Calculated properties

YBiIrSe5 (#11) / r2SCAN+rVV10 / crystal density 7.21 g/cc / decomposition energy ΔE_d (compound minus competing phases) 56 meV atom⁻¹ / E_coh per atom 4.42 eV/atom / DOS at E_F 0.02 per eV per atom
RaBiO3 (#148) / LAK / crystal density 9.07 g/cc
BiRhRuO6 (#14), no spin / r2SCAN+rVV10 / crystal density 8.12 g/cc / E_coh per atom 4.68 eV/atom / DOS at E_F 0.346 per eV per atom
KSbO3 (#148) / r2SCAN meta-GGA / crystal density 4.51 g/cc / E_coh per atom 4.16 eV/atom
Cr2InAs3 (#187) / r2SCAN+rVV10 / crystal density 6.64 g/cc / decomposition energy ΔE_d (compound minus competing phases) 87 meV atom⁻¹ / E_coh per atom 3.53 eV/atom / DOS at E_F 0.26 per eV per atom
MgBO2F (#14) / r2SCAN meta-GGA / crystal density 3.30 g/cc / decomposition energy ΔE_d (compound minus competing phases) 49 meV atom⁻¹ / E_coh per atom 5.91 eV/atom
NaMn4N4 (#87) / r2SCAN meta-GGA / crystal density 5.09 g/cc / decomposition energy ΔE_d (compound minus competing phases) 12 meV atom⁻¹ / E_coh per atom 4.20 eV/atom / DOS at E_F 0.34 per eV per atom
CsHgF2 (#119) / r2SCAN meta-GGA / crystal density 5.70 g/cc / E_coh per atom 2.76 eV/atom
Na4CaSI4 (I4/mmm) / r2SCAN meta-GGA / crystal density 3.62 g/cc / decomposition energy ΔE_d (compound minus competing phases) 88 meV atom⁻¹ / E_coh per atom 3.03 eV/atom
FeTe2 (C2/m) / r2SCAN meta-GGA / crystal density 6.74 g/cc / E_coh per atom 3.09 eV/atom / DOS at E_F 0.658 per eV per atom; vs measured: FeTe2 (Pnnm): cohesive energy = 3.02 eV per atom (atomization enthalpy at 298 K, from formation enthalpy); FeTe2 (frohbergite, Pnnm): density = 8.094 g/cm³ (X-ray)
ZrVZn (#115) / r2SCAN meta-GGA / crystal density 6.85 g/cc / decomposition energy ΔE_d (compound minus competing phases) 36 meV atom⁻¹ / E_coh per atom 4.12 eV/atom / DOS at E_F 0.73 per eV per atom
MnFeO2(OH) (#33) / r2SCAN+U+rVV10 / crystal density 4.43 g/cc / decomposition energy ΔE_d (compound minus competing phases) 66 meV atom⁻¹